DFT results

Calculations on CuAlBi [P6$_{3}$mc] with WC yield a near-Fermi-level density of states (DOS, window half-width ≈ 0.2 eV) of 0.415 states/eV per atom.
Calculations on Lu$_{3}$NbO$_{7}$ [Cmcm] (in the unit cell of La$_{3}$NbO$_{7}$) with DFT-PBEsol (remark: without LO-TO splitting) yield a top zone-centre optical mode of 844 cm-1.
With mBEEF, we obtain for FrK$_{4}$Br$_{5}$ [Immm] a computed minimum direct band gap of 5.050 eV.
Calculations on BaAl$_{2}$Se$_{2}$Te$_{2}$ [Cccm] (-2% axial strain in the [100] direction) with DFT (r2SCAN) yield a volume per atom of 32.7 Å^3/atom.